Calculated properties

Crystal, Symmetry, System, Functional, Result
PtMoHf2, "Fm-3m, #225", -, LAK, volume 18.4 Å³/atom
Y2La3Al, "P4/mmm, #123", in the MgLa3Y2 lattice, vdW-DF-cx, mean density of states in a window of roughly ±0.2 eV centred on EF 1.412 states/eV per atom
Al2In3P2As3, "R3m, #160", (0001) plane strained biaxially by +1%, PET-OMat-S+D3(BJ) (machine-learned potential), volume 25.3 Å³/atom
Nb5Ta2, "I4/mmm, #139", -, rMS-RPBEl, mean density of states in a window of roughly ±0.2 eV centred on EF 1.444 states/eV per atom